With HSE06, we obtain for In3GaN4 (P-43m) (remark: doubtful: it includes the strain energy of another functional's geometry) a mixing energy relative to InN and GaN in the F-43m structure of 34.06 meV atom⁻¹.